Calculated properties

| Formula | Symmetry | Case | Method | Remark | Result |
|---|---|---|---|---|---|
| bixbyite In$_{2}$O$_{3}$ | No. 206 | substitutional platinum on the indium site, S$_{6}$ site of the In sublattice, net charge +1 | HSE06 (partly with r2SCAN force constants) + T-matrix | not checked against measurements; the defect's scattering is probably a little low; a charged defect's resonance can depend on the cell's size | lowest resonant phonon-scattering frequency (sharp or broad, from the scattering phase shifts) 3.9 THz |
| the gas-phase oxidative addition Rh(EtCp)(CO) + CH3OH → RhH(CH3O)(EtCp)(CO) | - | - | r2SCAN-D4//ωB97X-D3(BJ) | the same calculation in ωB97M-V missed its lab check on transition metals' reaction enthalpies | reaction enthalpy at 298 K -91.2 kJ/mol |
| β-Ga2O3 | C2/m | Be on Ga's site next to Li on Ga's site, charge 0, spin 1/2, on the Ga site with 4 O at a mean 1.84 Å and the Ga site with 4 O at a mean 1.84 Å, about C1 symmetry | hybrid DFT (HSE06) | - | net spin on all the Be atoms 0.00 electrons; net spin on all the Ga atoms -0.02 electrons; net spin on all the Li atoms 0.00 electrons; net spin on all the O atoms 1.02 electrons |
| excess sulfur atom in a-WSi$_{2}$ | - | averaged over cells | r2SCAN on a learned potential's geometries | a learned potential made the glass | mean hop length along the easiest endless path 1.2 Å |
| Zn(C$_{2}$H$_{5}$)$_{2}$(ads) on Ir(111) with an initial acetylacetonate coverage of 3.1 per nm² | - | 1.61 nm² cell, acac: acetylacetonate | rev-vdW-DF2 | it may split as it lands; the layer has a lower arrangement that the search missed; the search may have missed a lower arrangement of the layer | net Bader charge on the adsorbate 0.00 e; work function change on adsorption 0.06 eV; highest harmonic wavenumber of the adsorbate 2995 cm-1 |
| NbI$_{5}$ adsorbed on the Si-terminated NbSi$_{2}$(10-12) surface pre-covered by 5.2 I nm⁻² | - | slab area 1.53 × 10⁻¹⁴ cm² per cell | optB88-vdW//rev-vdW-DF2 | a rough estimate, and no saddle; the path's top lies elsewhere | energy to press the molecule through the layer, relative to the gas 1.33 eV |
| amorphous In-Ga-Zn oxide (In:Ga:Zn = 1:4:1) | - | Ga atom (bonded to 5 O; to 4 O without the defect; 3.46 Å from the defect) at an O vacancy holding two H (charge 0; as two H on metals; the missing O was bonded to 1 In, 1 Ga and 1 Zn; nearest metals Ga at 1.7 Å, Zn at 2.1 Å, In at 2.3 Å, Ga at 3.3 Å and Ga at 3.7 Å) | LAK on r2SCAN geometries | such values missed their lab check; a learned potential made the glass | quadrupole coupling C_Q of ⁷¹Ga -22.4 MHz |
| gaseous Hf(OMe)4(thf) | - | name: tetramethoxo(tetrahydrofuran)hafnium | ωB97M-V//ωB97X-D3(BJ) | - | O 2p share of the orbital emptied by vertical ionization 79 %; H 1s share of the orbital emptied by vertical ionization 14 %; C 2p share of the orbital emptied by vertical ionization 6 %; root-mean-square radius of the orbital emptied by vertical ionization 2.3 Å |
| diffusion of the interstitial F along the coincidence interface of Si-terminated CoSi2(111) with β-Si3N4(0001) | - | matched at 4:1 surface cells, rotated by 0°, Si3N4 strained by -1.2% and -1.2% | RPBE | the same calculation in r2SCAN missed its lab check; an idealized interface; depends on the coverage, as the cell is narrow | migration barrier (along [-101]) 1.31 eV; migration barrier (along [1-21]) 1.31 eV |
| amorphous In-Ga-O with In:Ga = 1:5 | - | mean spectrum of 8 random O atoms, sample 4, generated by quenching, no defect introduced, smeared by 1 eV, energy axis anchored to the peak position measured for ZnO | r2SCAN with half a core hole | not checked against measurements; a learned potential made the glass | peak cross-section of the O K-edge absorption (1st of 2 peaks) 1.01 Mb; peak cross-section of the O K-edge absorption (2nd of 2 peaks) 0.96 Mb |
| rutile-type TiO$_{2}$ with 3 Ta and 1 Li substituted on the Ti sublattice per 16-formula-unit cell | - | most stable ordering identified (Cm), optimized at zero stress | DD-PBE0 on r2SCAN+rVV10 geometries | not checked against measurements; the rutile cell can't hold a distortion that may lower it | calculated band gap 3.17 eV |
| wurtzite ZnO | No. 186 | substitutional platinum on the zinc site, lowest formation energy configuration for each q | hybrid DFT (HSE06) | the spin is unsure; not checked against measurements | transition level above valence band (+1/0) 1.82 eV; pressure coefficient of the transition level's height above the valence band (+1/0) -2 meV/GPa; pressure coefficient of the transition level's depth below the conduction band (+1/0) 18 meV/GPa |
| gas-phase dissociative electron attachment e⁻ + CrO2H(NMe2) → Cr(O)H(NMe2)⁻ + O | - | - | PBE0-D3(BJ)//ωB97X-D3(BJ) | not checked against measurements; the double hybrid and the other functionals disagree | thermochemical threshold energy at 0 K 3.36 eV |
| zinc-blende GaAs | No. 216 | substitutional silicon on the gallium site adjacent to the arsenic vacancy, charge +1, spin 1/2, about Cs symmetry, nucleus: As with 1 Si at 2.39 Å and 3 Ga at 2.48 to 2.49 Å, 2.39 Å from the atom with the most spin, mean of 2 alike | r2SCAN on HSE06 geometries | this charge is never the stable one; the isotropic part lacks core polarization; in a test radical the isotropic part was over 25% off the all-electron value | isotropic ⁷⁵As hyperfine coupling a 48.2 MHz; axial ⁷⁵As hyperfine coupling b (A∥ = a + 2b) 18.6 MHz |
| amorphous gallium zinc oxide (Ga:Zn = 1:2 in atomic ratio) with interstitial oxygen | - | site stable as a peroxide at charge 0, O coordinated by Ga (1.94 Å) and Ga (1.94 Å), its partner O by Zn (2.05 Å) and Zn (2.06 Å), with E$_{F}$ at the CBM and the chemical potential taken from ½O$_{2}$ | HISS | a learned potential made the glass; not checked against measurements, and a related check on crystals missed; a single hole may be bound too weakly; one site in one model | formation energy (charge -1) -0.55 eV |
| Ru | No. 194 | ordered alloy with Cu substituting for 1 of 16 Ru atoms, P-6m2 Ru$_{15}$Cu cell, zero net charge, [0001] tensile loading, transverse and shear stresses relaxed | RPBE | not checked against measurements; earlier instabilities weren't tested; the pure host has one before its peak | ideal tensile strength (first peak of the true stress) 29.5 GPa; engineering tensile strain at the peak stress 12.5 %; change in the ideal tensile strength from the pure host's -25.9 % |